According to r²SCAN, cubic Nb2VW in Fm-3m has a partial DOS of Nb 4d states at EF per eV and Nb atom of 0.77, a partial DOS of V 3d states at EF per eV and V atom of 1.10 and a partial DOS of W 5d states at EF per eV and W atom of 0.51.
At the r²SCAN level, tetragonal Ca2Zn in I4/mcm shows a partial DOS of Ca 3d states at EF per eV and Ca atom of 0.65 and a partial DOS of Zn 3d states at EF per eV and Zn atom of 0.004.
According to r²SCAN, orthorhombic CoRhSi in Cmcm has a partial DOS of Co 3d states at EF per eV and Co atom of 0.68, a partial DOS of Rh 4d states at EF per eV and Rh atom of 0.61 and a partial DOS of Si 3p states at EF per eV and Si atom of 0.19.
At the r²SCAN+U level, trigonal BaMnAsO6 in P312 shows a partial DOS of Ba 5d states at EF per eV and Ba atom of 0.014, a partial DOS of Mn 3d states at EF per eV and Mn atom of 0.21, a partial DOS of As 4s states at EF per eV and As atom of 0.00, a partial DOS of As 4p states at EF per eV and As atom of 0.003 and a partial DOS of O 2p states at EF per eV and O atom of 0.17.